Q: What does HSE give for Mg2AsN3 in Cmc2_1 (temperature: 300)?
A: The maximum directional lattice thermal conductivity κ_lat at T = 300 K (BTE with HSE06 force constants) is 51.22 W/m·K, the Tr(κL)/3 of the isotope-pure crystal at 300 K from the phonon Boltzmann equation with HSE06 is 45.49 W/m·K, the HSE06-BTE ratio of four-phonon to total scattering for heat-conducting modes at T = 300 K is 2.3 %, the phonon mean free path at 50% cumulative lattice thermal conductivity at 300 K (BTE, HSE06) is 142.4 nm, the κL along a at 300 K (HSE06, BTE) is 39.39 W/m·K and the lattice thermal conductivity κb at 300 K from HSE06 BTE calculations is 42.07 W/m·K.